First-principles data

compound & symmetry & functional & result \\
\hline
BaLa₂RuY & P4/mmm & r2SCAN & plasma frequency 2.77 eV; rms Fermi velocity 3.26 ×10⁵ m/s; resistivity times mean free path 22.7 ×10⁻¹⁶ Ω m²; lowest plasma frequency 2.76 eV; highest plasma frequency 2.78 eV; resistivity times mean free path along best axis 21.4 ×10⁻¹⁶ Ω m² \\
BaIrSr₂ & Cm & r2SCAN+rVV10 & plasma frequency 2.03 eV; rms Fermi velocity 3.67 ×10⁵ m/s; resistivity times mean free path 45.3 ×10⁻¹⁶ Ω m²; lowest plasma frequency 1.95 eV; highest plasma frequency 2.12 eV; resistivity times mean free path along best axis 43.4 ×10⁻¹⁶ Ω m² \\
Bi₇Nd₃ & Immm & r2SCAN+rVV10 & plasma frequency 2.95 eV; rms Fermi velocity 4.52 ×10⁵ m/s; resistivity times mean free path 29.7 ×10⁻¹⁶ Ω m²; lowest plasma frequency 2.24 eV; highest plasma frequency 3.48 eV; resistivity times mean free path along best axis 22.3 ×10⁻¹⁶ Ω m² \\
AuPt₉Rh₂ & P4/mmm & r2SCAN & plasma frequency 6.07 eV; rms Fermi velocity 4.32 ×10⁵ m/s; resistivity times mean free path 6.98 ×10⁻¹⁶ Ω m²; lowest plasma frequency 5.64 eV; highest plasma frequency 6.27 eV; resistivity times mean free path along best axis 6.58 ×10⁻¹⁶ Ω m² \\
Al₃CuGe₂ScY₂ & Amm2 & r2SCAN & plasma frequency 3.50 eV; rms Fermi velocity 4.76 ×10⁵ m/s; resistivity times mean free path 19.8 ×10⁻¹⁶ Ω m²; lowest plasma frequency 2.95 eV; highest plasma frequency 3.84 eV; resistivity times mean free path along best axis 17.0 ×10⁻¹⁶ Ω m² \\
ordered Mg₀.₅Zn₄.₅Cu & P6/mmm & r2SCAN & plasma frequency 7.68 eV; rms Fermi velocity 11.8 ×10⁵ m/s; resistivity times mean free path 10.3 ×10⁻¹⁶ Ω m²; lowest plasma frequency 7.61 eV; highest plasma frequency 7.71 eV; resistivity times mean free path along best axis 9.96 ×10⁻¹⁶ Ω m² \\
AuGe₂LaMg & I4̄m2 & r2SCAN & plasma frequency 3.55 eV; rms Fermi velocity 4.29 ×10⁵ m/s; resistivity times mean free path 19.0 ×10⁻¹⁶ Ω m²; lowest plasma frequency 3.07 eV; highest plasma frequency 4.34 eV; resistivity times mean free path along best axis 11.9 ×10⁻¹⁶ Ω m² \\
ordered Hf₀.₅Zr₁.₅Ir & Pmc2₁ & r2SCAN & plasma frequency 3.09 eV; rms Fermi velocity 3.15 ×10⁵ m/s; resistivity times mean free path 18.7 ×10⁻¹⁶ Ω m²; lowest plasma frequency 2.64 eV; highest plasma frequency 3.35 eV; resistivity times mean free path along best axis 16.1 ×10⁻¹⁶ Ω m² \\
PdPt₂Zr & P4/mmm & r2SCAN & plasma frequency 2.54 eV; rms Fermi velocity 5.62 ×10⁵ m/s; resistivity times mean free path 53.8 ×10⁻¹⁶ Ω m²; lowest plasma frequency 2.50 eV; highest plasma frequency 2.62 eV; resistivity times mean free path along best axis 47.6 ×10⁻¹⁶ Ω m² \\
Mn3Pd12Ge & P4/mmm & r2SCAN & plasma frequency 3.98 eV; rms Fermi velocity 3.32 ×10⁵ m/s; resistivity times mean free path 12.3 ×10⁻¹⁶ Ω m²; lowest plasma frequency 3.61 eV; highest plasma frequency 4.16 eV; resistivity times mean free path along best axis 11.6 ×10⁻¹⁶ Ω m² \\
La₃Pd₆Sn₅ & Pmmn & r2SCAN & plasma frequency 3.08 eV; rms Fermi velocity 4.12 ×10⁵ m/s; resistivity times mean free path 22.6 ×10⁻¹⁶ Ω m²; lowest plasma frequency 2.03 eV; highest plasma frequency 4.10 eV; resistivity times mean free path along best axis 12.3 ×10⁻¹⁶ Ω m² \\
Au₃Pt₂ & R3̄m & r2SCAN & plasma frequency 6.17 eV; rms Fermi velocity 6.11 ×10⁵ m/s; resistivity times mean free path 8.87 ×10⁻¹⁶ Ω m²; lowest plasma frequency 5.60 eV; highest plasma frequency 6.43 eV; resistivity times mean free path along best axis 7.62 ×10⁻¹⁶ Ω m² \\
MgPtZn₃ & Cmcm & r2SCAN & plasma frequency 5.97 eV; rms Fermi velocity 8.82 ×10⁵ m/s; resistivity times mean free path 12.8 ×10⁻¹⁶ Ω m²; lowest plasma frequency 5.60 eV; highest plasma frequency 6.34 eV; resistivity times mean free path along best axis 11.3 ×10⁻¹⁶ Ω m² \\
Ba₂P₃Pd & P2₁/c & r2SCAN+rVV10 & plasma frequency 1.79 eV; rms Fermi velocity 2.67 ×10⁵ m/s; resistivity times mean free path 47.9 ×10⁻¹⁶ Ω m²; lowest plasma frequency 1.04 eV; highest plasma frequency 2.29 eV; resistivity times mean free path along best axis 32.3 ×10⁻¹⁶ Ω m² \\
F₉LiRb₃Tl₂ & P3̄m1 & r2SCAN & plasma frequency 1.82 eV; rms Fermi velocity 4.53 ×10⁵ m/s; resistivity times mean free path 66.7 ×10⁻¹⁶ Ω m²; lowest plasma frequency 0.60 eV; highest plasma frequency 2.19 eV; resistivity times mean free path along best axis 46.1 ×10⁻¹⁶ Ω m² \\
Co2GaAl & P4/mmm & r2SCAN & plasma frequency 4.27 eV; rms Fermi velocity 6.19 ×10⁵ m/s; resistivity times mean free path 18.7 ×10⁻¹⁶ Ω m²; lowest plasma frequency 4.07 eV; highest plasma frequency 4.66 eV; resistivity times mean free path along best axis 15.3 ×10⁻¹⁶ Ω m² \\
RhAsO4 & Cmmm & r2SCAN & plasma frequency 1.10 eV; rms Fermi velocity 2.47 ×10⁵ m/s; resistivity times mean free path 116 ×10⁻¹⁶ Ω m²; lowest plasma frequency 0.95 eV; highest plasma frequency 1.22 eV; resistivity times mean free path along best axis 98.8 ×10⁻¹⁶ Ω m² \\
AgRuSc₂ & P4/mmm & r2SCAN & plasma frequency 5.06 eV; rms Fermi velocity 6.03 ×10⁵ m/s; resistivity times mean free path 12.3 ×10⁻¹⁶ Ω m²; lowest plasma frequency 4.22 eV; highest plasma frequency 6.40 eV; resistivity times mean free path along best axis 7.82 ×10⁻¹⁶ Ω m² \\
AgPd₂S₄ & Fd3̄m & r2SCAN & plasma frequency 2.75 eV; rms Fermi velocity 2.73 ×10⁵ m/s; resistivity times mean free path 19.7 ×10⁻¹⁶ Ω m² \\
CaCuSb & P6̄m2 & r2SCAN & plasma frequency 1.33 eV; rms Fermi velocity 3.08 ×10⁵ m/s; resistivity times mean free path 118 ×10⁻¹⁶ Ω m²; lowest plasma frequency 0.73 eV; highest plasma frequency 1.54 eV; resistivity times mean free path along best axis 96.4 ×10⁻¹⁶ Ω m² \\
Al₅NbTi₆ & Cmmm & r2SCAN & plasma frequency 1.94 eV; rms Fermi velocity 1.73 ×10⁵ m/s; resistivity times mean free path 24.3 ×10⁻¹⁶ Ω m²; lowest plasma frequency 1.89 eV; highest plasma frequency 2.02 eV; resistivity times mean free path along best axis 22.4 ×10⁻¹⁶ Ω m² \\
AuGe₃Te₄Y₈ & R3̄m & r2SCAN+rVV10 & plasma frequency 1.94 eV; rms Fermi velocity 2.92 ×10⁵ m/s; resistivity times mean free path 40.1 ×10⁻¹⁶ Ω m²; lowest plasma frequency 1.81 eV; highest plasma frequency 2.17 eV; resistivity times mean free path along best axis 31.7 ×10⁻¹⁶ Ω m² \\
Cu₂RhY₈ & C2/m & r2SCAN & plasma frequency 1.87 eV; rms Fermi velocity 2.25 ×10⁵ m/s; resistivity times mean free path 33.6 ×10⁻¹⁶ Ω m²; lowest plasma frequency 1.70 eV; highest plasma frequency 2.04 eV; resistivity times mean free path along best axis 27.7 ×10⁻¹⁶ Ω m² \\
double perovskite Ba₂CaO₆Re & Fm3̄m & r2SCAN & plasma frequency 1.60 eV; rms Fermi velocity 1.98 ×10⁵ m/s; resistivity times mean free path 41.6 ×10⁻¹⁶ Ω m²; spin polarisation of current 100 % \\